Simulation summary

With GGA-PBEsol, we obtain for CaLa2Au6 (P6/mmm) a bulk modulus of 76 GPa.

Calculations on Ga₂RuSc₆ (P6̄2m, #189) with PET-OMat-S (machine-learned potential) yield a bulk modulus of 69 GPa.

With PET-OMAD-S (machine-learned potential), we obtain for RhIr₂Mg₆ (P3̄m1, #164) a bulk modulus of 90 GPa.

Calculations on In3GaN2As2 (Cm) with GGA-PBEsol yield a bulk modulus of 88 GPa.

With EAM (force field), we obtain for Ni₂PdCo (P4/mmm, #123) a bulk modulus of 156 GPa.

Calculations on Pb₅Sc₄Ge₃ (Cm, #8) with PET-MAD-S 1.6 (machine-learned potential) yield a bulk modulus of 64 GPa.

Calculations on scandium(III) telluride (R3̄c, #167) with SevenNet-l3i5+D3(BJ) (machine-learned potential) yield a bulk modulus of 49 GPa.

With r²SCAN, we obtain for CdPb₂Se₃ (Immm, #71) a bulk modulus of 55 GPa.

Calculations on CoCr₃ (Cmcm, #63) with PET-OMat-S (machine-learned potential) yield a bulk modulus of 155 GPa.

With PET-OMAD-S (machine-learned potential), we obtain for Ti3Rh (Cmcm) a bulk modulus of 140 GPa.

With N12, we obtain for AgCu₂Fr₃Sb₂ (C2/m, #12) a bulk modulus of 15 GPa.

Calculations on GaZn₈Ca₂Sr (R3̄m, #166) with PET-OMat-S (machine-learned potential) yield a bulk modulus of 47 GPa.

Calculations on ordered Cs₀.₅K₀.₅TlSe₂ (I422, #97) with r²SCAN yield a bulk modulus of 20 GPa.

With PET-OMAD-S (machine-learned potential), we obtain for Sc₄BBrCl₄ (C2/m, #12) a bulk modulus of 32 GPa.

With HSE06, we obtain for TiTa₂Sr₃O₉ (P3̄m1, #164) a bulk modulus of 191 GPa.

With PET-MAD-S 1.6 (machine-learned potential), we obtain for SnZn₂Se₄ (P4̄2m, #111) a bulk modulus of 42 GPa.